Compound; Space group; Case; Functional; Remark; Total magnetic moment per atom [μB/atom]
MnPSe3; R-3, #148; freestanding sheet, 1 layer; rev-vdW-DF2; not the ground state; 0.91
CsFe2SiAs; I4mm, #107; -; PBE; -; 0.49